DFT results

With r2SCAN meta-GGA, we obtain for the γ-cuprous iodide(110) surface in No. 216 a surface energy of 0.14 J/m². With r2SCAN meta-GGA, we obtain for the NbTcO<sub>4</sub>(110) surface in No. 109 a surface energy of 1.43 J/m².